DFT results

TaNb (space group Pm-3m)
functional: DFT (r2SCAN)
average atomic basin volume of tantalum from Bader analysis: 18.9 Å³
average atomic basin volume of niobium from Bader analysis: 17.2 Å³

AuNi₃Y₂Si₄ (space group P4̄m2)
functional: DFT (r2SCAN)
average atomic basin volume of yttrium from Bader analysis: 14.4 Å³
average atomic basin volume of nickel from Bader analysis: 14.8 Å³
average atomic basin volume of gold from Bader analysis: 21.9 Å³
average atomic basin volume of silicon from Bader analysis: 14.9 Å³

Ni₉Fe₂Cr (space group P4/mmm)
functional: DFT (r2SCAN)
average atomic basin volume of chromium from Bader analysis: 9.8 Å³
average atomic basin volume of iron from Bader analysis: 10.1 Å³
average atomic basin volume of nickel from Bader analysis: 11.3 Å³

TlCsGeS₃ (space group P1̄)
functional: r2SCAN+rVV10
average atomic basin volume of cesium from Bader analysis: 37.4 Å³
average atomic basin volume of thallium from Bader analysis: 32.5 Å³
average atomic basin volume of germanium from Bader analysis: 13.0 Å³
average atomic basin volume of sulfur from Bader analysis: 32.5 Å³

RuSc₂B₆ (space group Pbam)
functional: DFT (r2SCAN)
average atomic basin volume of scandium from Bader analysis: 9.2 Å³
average atomic basin volume of ruthenium from Bader analysis: 14.2 Å³
average atomic basin volume of boron from Bader analysis: 8.9 Å³

Ag₃CsF₆ (space group P1)
functional: DFT (r2SCAN)
average atomic basin volume of cesium from Bader analysis: 30.9 Å³
average atomic basin volume of silver from Bader analysis: 17.7 Å³
average atomic basin volume of fluorine from Bader analysis: 14.3 Å³

AlPt₂LaSi (space group P4/nmm)
functional: DFT (r2SCAN)
average atomic basin volume of lanthanum from Bader analysis: 20.3 Å³
average atomic basin volume of platinum from Bader analysis: 26.8 Å³
average atomic basin volume of aluminum from Bader analysis: 7.7 Å³
average atomic basin volume of silicon from Bader analysis: 12.6 Å³

Al₆AgPdBa₂ (space group R3̄m)
functional: DFT (r2SCAN)
average atomic basin volume of barium from Bader analysis: 29.1 Å³
average atomic basin volume of palladium from Bader analysis: 38.3 Å³
average atomic basin volume of silver from Bader analysis: 31.4 Å³
average atomic basin volume of aluminum from Bader analysis: 18.0 Å³

PaSrK₂Se₄ (space group P2/m)
functional: r2SCAN+rVV10
average atomic basin volume of potassium from Bader analysis: 21.9 Å³
average atomic basin volume of strontium from Bader analysis: 19.2 Å³
average atomic basin volume of protactinium from Bader analysis: 22.0 Å³
average atomic basin volume of selenium from Bader analysis: 40.9 Å³

Np₂NaRb₃Te₆ (space group C2/m)
functional: r2SCAN+rVV10
average atomic basin volume of rubidium from Bader analysis: 30.1 Å³
average atomic basin volume of sodium from Bader analysis: 10.4 Å³
average atomic basin volume of neptunium from Bader analysis: 22.6 Å³
average atomic basin volume of tellurium from Bader analysis: 51.4 Å³

C12H14N2O3S (space group P-1)
functional: r2SCAN+rVV10
average atomic basin volume of carbon from Bader analysis: 9.0 Å³
average atomic basin volume of hydrogen from Bader analysis: 5.6 Å³
average atomic basin volume of oxygen from Bader analysis: 16.2 Å³
average atomic basin volume of nitrogen from Bader analysis: 12.8 Å³
average atomic basin volume of sulfur from Bader analysis: 31.0 Å³

GaPdTi₆N₂ (space group Fm3̄m)
functional: DFT (r2SCAN)
average atomic basin volume of titanium from Bader analysis: 10.6 Å³
average atomic basin volume of palladium from Bader analysis: 26.2 Å³
average atomic basin volume of gallium from Bader analysis: 24.4 Å³
average atomic basin volume of nitrogen from Bader analysis: 11.3 Å³

Al₂CeGe₂ (space group P3̄m1)
functional: DFT (r2SCAN)
average atomic basin volume of cerium from Bader analysis: 22.6 Å³
average atomic basin volume of aluminum from Bader analysis: 9.8 Å³
average atomic basin volume of germanium from Bader analysis: 34.0 Å³

spodiosite-type Ca₂AsO₄Cl
functional: DFT (r2SCAN)
average atomic basin volume of calcium from Bader analysis: 12.3 Å³
average atomic basin volume of arsenic from Bader analysis: 7.5 Å³
average atomic basin volume of oxygen from Bader analysis: 15.3 Å³
average atomic basin volume of chlorine from Bader analysis: 30.1 Å³

NiCO₃ (space group Pnma)
functional: r2SCAN+U
average atomic basin volume of nickel from Bader analysis: 8.9 Å³
average atomic basin volume of carbon from Bader analysis: 2.8 Å³
average atomic basin volume of oxygen from Bader analysis: 11.7 Å³

La2Rh12Si7 (space group P-6)
functional: DFT (r2SCAN)
average atomic basin volume of lanthanum from Bader analysis: 19.0 Å³
average atomic basin volume of rhodium from Bader analysis: 17.0 Å³
average atomic basin volume of silicon from Bader analysis: 10.8 Å³